When the surface reaction MoO(CH$_3$)Cl$_3$* + H* ⟶ MoOCl$_3$* + CH$_4$* on the Mo(321) slab is calculated with harmonic transition-state theory on optB88-vdW//rev-vdW-DF2 (remark: the same calculation in rev-vdW-DF2 missed its lab check on barriers; only an estimate, as no saddle converged; further bonds break past the saddle), the log10 of the forward rate constant in s⁻¹ (200 °C, per site at unit coverages) is 4.8, the log10 of the forward rate constant in s⁻¹ (300 °C, per site at unit coverages) is 6.4, the log10 of the forward rate constant in s⁻¹ (400 °C, per site at unit coverages) is 7.5 and the log10 of the backward rate constant in s⁻¹ (300 °C, per site at unit coverages) is 4.0.

When a single Mo adatom on Co(0001) with Pt in a quarter of its top layer is calculated with transition-state theory on r2SCAN+rVV10 with RPBE's prefactor (remark: not checked against measurements; functionals disagree on its spin; the added element's arrangement is assumed), the rate per path of hopping in the easiest direction (25 °C) is 3.2e+07 s⁻¹, the rate per path of hopping in the easiest direction (100 °C) is 3.9e+08 s⁻¹, the rate per path of hopping in the easiest direction (250 °C) is 6.8e+09 s⁻¹ and the rate per path of hopping in the easiest direction (400 °C) is 3.3e+10 s⁻¹.

When an α-In$_2$Se$_3$/α-In$_2$Se$_3$ bilayer (top layer fourfold side down, bottom layer fourfold side up) undergoing interlayer translation from AcBbA BcCaB to AcBbA CaAbC (-1% in-plane biaxial strain, sites labeled bottom to top, uppercase for anions and lowercase for cations) is calculated with DFT-LDA (remark: not checked against measurements; a layer's own planes slip at some shifts, so it may keep its form only by symmetry), the energy of a shear domain wall (Frenkel-Kontorova model) is 0.664 eV/nm, the energy of a tensile domain wall (Frenkel-Kontorova model) is 1.239 eV/nm and the width of a tensile domain wall (Frenkel-Kontorova model) is 6.46 nm.

When SiH$_4$ adsorbed on the Cu(111) surface is calculated with r2SCAN+rVV10//rev-vdW-DF2 (remark: the same calculation in rev-vdW-DF2 missed its lab check on binding energies), the harmonic free energy of adsorption at 10 Pa (200 °C) is 0.42 eV, the harmonic free energy of adsorption at 10 Pa (300 °C) is 0.64 eV and the harmonic free energy of adsorption at 10 Pa (400 °C) is 0.86 eV.

When RuCp2 adsorbed on Ru/Si-terminated CsCl-type RuSi(110) is calculated with rev-vdW-DF2, the zero-point energy change on adsorption is 0.01 eV, the net Bader charge on the adsorbate is 0.09 e, the work function change on adsorption (one adsorbate per 1.7 nm²) is -0.76 eV and the highest harmonic wavenumber of the adsorbate is 3156 cm-1.

We ran LAK on r2SCAN geometries on an O atom (bonded to 1 In, 1 Ga and 1 Zn; 2.97 Å from the defect) at an O vacancy holding one H (charge +1; as H on metal; the missing O was bonded to 1 In, 1 Ga and 2 Zn; nearest metals Zn at 2.0 Å, Zn at 2.0 Å, In at 2.2 Å, Ga at 2.5 Å and Zn at 3.4 Å) in amorphous In-Ga-Zn oxide (In:Ga:Zn = 1:1:2) (remark: such values missed their lab check; a learned potential made the glass) and found that its quadrupole coupling C_Q of ¹⁷O is 5.48 MHz.

When an O atom (bonded to 2 In and 1 Zn; 2.58 Å from the defect) at an O vacancy holding one H (charge -1; as H on metal; the missing O was bonded to 1 In, 1 Ga and 1 Zn; nearest metals Ga at 1.7 Å, Zn at 1.9 Å, Zn at 2.9 Å, In at 3.2 Å and In at 3.6 Å) in low-density a-InGaZnO$_4$ (ρ = 5.24 g/cm³) is calculated with HSE06 on r2SCAN geometries (remark: such values missed their lab check; a learned potential made the glass; it may ionize in a larger cell; metals trap two of the electrons, and in HSE06 such forms are almost never as stable as charge +1; the sign means little, as η is near 1), the quadrupole coupling C_Q of ¹⁷O is -5.02 MHz.

We ran one-shot HSE06 on r2SCAN+rVV10 orbitals and geometries on a T-phase (P42/nmc) HfO$_2$ (100) film with 8 layers of metal ions and vacuum on both sides (indexing cell: 3.6 × 3.6 × 5.2 Å, adsorbate: O (as peroxide), coverage per face: 3 O per 37 Å² cell) (remark: not checked against measurements; it may have no barrier to the lower form; rough, as the bare film leaves this phase; only metastable) and found that its energy change from the bare film (per O added as a peroxide, taking up O2, negative if favorable) is 0.885 eV.

We ran LAK on r2SCAN geometries on a Ga atom (neighbours O at 1.82, 1.86, 1.87 and 1.95 Å; nearest metal Ga at 2.98 Å; 4.5 Å from the defect) at an O vacancy holding one H (charge 0; as H on metal; the missing O was bonded to 3 Ga; nearest metals Ga at 1.5 Å, Ga at 1.8 Å, Ga at 2.1 Å, Ga at 3.2 Å and Ga at 3.7 Å) in Ga-Zn-O in the amorphous phase (Ga:Zn at. ratio 5:1) (remark: not checked against measurements; a learned potential made the glass; the isotropic part lacks core polarization; this form is never the stable one in HSE06) and found that its isotropic ⁶⁹Ga hyperfine coupling is 59.2 MHz, its principal ⁶⁹Ga hyperfine value (smallest in size) is 56.2 MHz, its principal ⁶⁹Ga hyperfine value (middle in size) is 56.9 MHz and its principal ⁶⁹Ga hyperfine value (largest in size) is 64.5 MHz.

When the aqueous reaction H2O2 + H10OSi5 (SMILES O[SiH]1[SiH2][SiH2][SiH2][SiH2]1) → H2O + H10O2Si5 (SMILES O[SiH]1O[SiH2][SiH2][SiH2][SiH2]1) (1 M undissociated species in pure water, implicit solvent only) is calculated with LC-ωPBE-D3(BJ)/SMD//B3LYP-D4 (remark: checked against only a few measurements), the Gibbs energy of reaction at 25 °C is -515.1 kJ/mol.

We ran PBEsol + transition-state theory with r2SCAN vibrations on an adsorbed Rh atom on Al-terminated RhAl(111) (CsCl type) (most stable termination, unreconstructed) (remark: the same calculation in r2SCAN missed its lab check on pure metals' adatoms; this ideal face wouldn't be stable in equilibrium) and found that its log10 of the defect's own diffusion coefficient in cm²/s at 300 °C is -21.6, its log10 of the surface mass-transport diffusivity δD in cm³/s at 100 °C (stoichiometric crystal) is -43.9, its log10 of the surface mass-transport diffusivity δD in cm³/s at 300 °C (stoichiometric crystal) is -31.9 and its log10 of the surface mass-transport diffusivity δD in cm³/s at 400 °C (stoichiometric crystal) is -28.5.

We ran B2GP-PLYP-D3(BJ)//ωB97X-D3(BJ) on the gas-phase electron-impact dissociative ionization Si$_2$H$_5$ + e⁻ → SiH$_3$⁺ + SiH$_2$ + 2e⁻ (remark: not checked against measurements) and found that its thermochemical threshold energy at 0 K is 10.48 eV.

When gaseous BCl(PH3) (name: chloro(phosphine)boron) is calculated with ωB97M-V without VV10//ωB97X-D3(BJ) (remark: not checked against measurements; a ground state's spin is unsure), the mean static electronic polarizability is 10.2 Å³.

We ran B3LYP-D4/C-PCM on the intermediate in the aqueous cleavage of the Si-C bond of SiF3-CH3 (a cluster model of a low-k organosilicate) by HF2⁻ (no further explicit waters, etchant at 1 mol/L, associative path; at this point: adduct) and found that its Si-C distance (bond to the leaving group) is 1.857 Å.

When Al at the coincidence interface of Ir(111) with Si-terminated 3C-SiC(111) (one solute atom per 0.77 nm², matched at 4:3 surface cells, rotated by 30°, SiC strained by 1.9% and 1.9%) is calculated with RPBE (remark: the same calculation in r2SCAN missed its lab check; an idealized interface, with no sites tried inside the SiC; the conductor would break within itself first; includes a transfer of charge that parted faces wouldn't have), the Rice-Wang change in the work of separation per solute atom (negative if embrittling) (solute on the SiC fracture surface) is 0.40 eV.

When a Ga atom (bonded to 4 O; 3.42 Å from the defect) at interstitial H (charge +1; as a hydroxyl; nearest metals Ga at 2.2 Å, Ga at 2.3 Å, Ga at 2.6 Å, Ga at 2.8 Å and Ga at 3.4 Å) in Ga-Zn-O in the amorphous phase (Ga:Zn at. ratio 2:1) is calculated with r²SCAN (remark: not checked against measurements; a learned potential made the glass; without the cell's charged background, about 0.2 eV higher per unit of positive charge; with the core hole its sign may differ), the initial-state Ga 1s binding-energy shift (relative to its element's mean in the defect-free film) is -0.03 eV and the initial-state Ga 1s binding-energy shift (relative to the same atom without the defect) is -0.02 eV.

When the reaction Mo(CO)6 → Mo(CO)5* + CO at a full inhibitor layer of methanesulfonic acid (bound by MeSO3H + OH* → CH3SO3* + H2O; 3.6 per nm²) on amorphous Al$_2$O$_3$ with 7.2 OH/nm² (slab cell with a surface area of 1.11 nm²) is calculated with optB88-vdW//r2SCAN+rVV10 (remark: not checked against measurements; an unconfirmed saddle; one patch of a glass that a learned potential made; the slab has a lower form), the transition-state energy (relative to the separated reactants) is 2.11 eV and the activation barrier (from the adsorbed state) is 2.77 eV.

When an isolated pair of neutral S and Re atoms (lowest electronic state found, spin-unrestricted) is calculated with scalar-relativistic r2SCAN, the net number of unpaired spins (0.6 Å apart) is 3, the net number of unpaired spins (0.7 Å apart) is 3, the net number of unpaired spins (0.8 Å apart) is 3, the net number of unpaired spins (0.9 Å apart) is 1, the net number of unpaired spins (1 Å apart) is 1 and the net number of unpaired spins (1.1 Å apart) is 1.

We ran scalar-relativistic CCSD(T) on the isolated neutral Pd–Re diatomic system (lowest-lying state found, unrestricted orbitals) (remark: unlike r2SCAN's) and found that its net number of unpaired spins (0.4 Å apart) is 3, its net number of unpaired spins (1.1 Å apart) is 3 and its net number of unpaired spins (1.6 Å apart) is 1.

When polar orthorhombic HfO$_2$ (space group 29) with cation-site Fe at 6.25% and compensating O vacancies on 1.56% of the O sublattice (fully relaxed, one Hf$_{30}$Fe$_2$O$_{63}$ special quasirandom structure (SQS), single-domain, x_1 along the long axis and x_3 along P, with P referenced to fluorite) is calculated with HSE (remark: not checked against measurements), the elastic constant C44 is 86 GPa, the elastic constant C55 is 74 GPa and the elastic constant C66 is 118 GPa.

We ran transition-state theory on r2SCAN+rVV10 on the reaction H* + H* → H2(g) (recombinative desorption) at neighbouring atoms of two dimers in one row (Si-H and Si-H) on H-terminated Si(001)-(2×1) with one C atom in the nearest equivalent surface site not bonded to the reaction site (lateral cell area of 2.36 nm²) (remark: this method missed its lab check on barriers) and found that its log10 of the rate constant of crossing the barrier in s⁻¹ (400 °C) is -3.3, its log10 of the rate constant of crossing the barrier in s⁻¹ (600 °C) is 0.7, its log10 of the rate constant of crossing the barrier in s⁻¹ (800 °C) is 3.2 and its log10 of the rate constant of crossing the barrier in s⁻¹ (1000 °C) is 4.9.

When the gas-phase reaction [Ca(OtBu)2]2 → 2 Ca(OtBu)2 is calculated with a collision-limit estimate on ωB97M(2)//PBE0-D3(BJ) (remark: not checked against measurements), the log10 of an upper bound on the high-pressure rate constant in s⁻¹ (200 °C) is -6.7, the log10 of an upper bound on the high-pressure rate constant in s⁻¹ (300 °C) is -1.7 and the log10 of an upper bound on the high-pressure rate constant in s⁻¹ (400 °C) is 1.9.

We ran ωB97M-V//ωB97X-D3(BJ) on the gas-phase dissociation COBr⁺ → CO⁺ + Br (remark: not checked against measurements) and found that its dissociation energy at 0 K is 5.73 eV.

We ran r²SCAN on a fluorine–vacancy defect pair (F$_\text{O}$–Vac$_\text{O}$) in sinoite (disilicon dinitride oxide) (charge state -1) and found that its Bader charge of N (one atom 2.7 Å from the defect's centre) is -2.29 e, its Bader charge of Si (one atom 2.7 Å from the defect's centre) is 2.24 e, its Bader charge of N (mean over 2 atoms 3.0 Å from the defect's centre) is -2.29 e, its Bader charge of N (one atom 3.1 Å from the defect's centre) is -2.30 e, its Bader charge of Si (one atom 3.9 Å from the defect's centre) is 3.12 e and its Bader charge of N (one atom 4.3 Å from the defect's centre) is -2.30 e.

When rutile TiO2 with 2 Sc for Ti and 1 O vacancy in 8 formula units (lowest arrangement found, (001) film at -2% biaxial strain, space group Imm2, the ideal rutile cell's axes a ≤ b) is calculated with GGA-PBEsol (remark: not checked against measurements; undoped rutile TiO2 comes out much too soft; includes local shifts around the defects), the mean polar displacement of Ti along a is 0.053 Å, the mean polar displacement of Ti along b is 0.053 Å, the mean polar displacement of Ti along c is 0.000 Å and the ionic polarization from formal charges is 7.9 μC/cm².

When bismuth-doped silicon (Fd-3m) with a substitutional dopant concentration of 3.9×10²⁰ cm⁻³ (0.781 at.%) (periodic dopants in charge state q = 0, undoped lattice parameters from r2SCAN, w/o SOC) is calculated with r²SCAN (remark: the same calculation in HSE06 missed its lab check), the calculated change in the band gap on doping (between the host-like band edges) is -0.031 eV.

When Sc substituting for Al paired with O substituting for N at the 180° domain wall on (21$\bar{3}$0) in wurtzite AlN (IDB* wall with one kink per 2.5 unit cells, moving by kink propagation, q = +1, defect sites (0.333, 0.667, 0) and (-0.333, 0.333, 0) in the non-polar parent cell, wall area per defect 123 Å²) is calculated with HSE06 on r2SCAN+rVV10 geometries (remark: not checked against measurements; uncorrected for its images' field, which can attract the wall), the binding energy to the wall (positive if they attract) is 0.211 eV and the size of its energy difference between the two domains is 0.000 eV.

We ran PBE0-D3(BJ)//ωB97X-D3(BJ) on gaseous AlH2(NiPr2) (name: (diisopropylamido)dihydridoaluminium) (remark: not checked against measurements) and found that its adiabatic ionization energy is 7.41 eV.

When (2,4-dimethylpentadienyl)(ethylcyclopentadienyl)ruthenium adsorbed on a full inhibitor layer of aniline (bound by aniline → C6H6N* + ½ H2; 4.5 per nm²), less one molecule per cell, on clean (100) surface of TiN (slab cell with a surface area of 1.78 nm²) is calculated with r2SCAN+rVV10 (remark: not checked against measurements; its electronic state is in doubt), the molecular adsorption energy (negative if bound) is -0.76 eV.

When substitutional germanium on the nitrogen site (Ge$_\text{N}$) in aluminum nitride (AlN) (charge -1, atom: N with 4 Al at 1.85 to 1.90 Å, 3.2 Å from the defect) is calculated with r²SCAN, the Bader charge of N (ground state) is -2.42 e and the change in the Bader charge of N (from the perfect crystal) is -0.01 e.

When Al(C$_2$H$_5$)$_2$(acac) adsorbed on the Al/Sc-terminated (111) surface of Al$_3$Sc (acac: acetylacetonate) is calculated with rev-vdW-DF2 (remark: this method missed its lab check on binding energies), the harmonic free energy of adsorption at 10 Pa (200 °C) is 0.06 eV, the harmonic free energy of adsorption at 10 Pa (300 °C) is 0.39 eV and the harmonic free energy of adsorption at 10 Pa (400 °C) is 0.72 eV.

We ran ωB97M-V//ωB97X-D3(BJ) on the gas-phase dissociative ionization e⁻ + AsH2(OMe) → AsH(OMe) + H⁺ + 2 e⁻ (remark: not checked against measurements) and found that its thermochemical threshold energy at 0 K is 16.40 eV.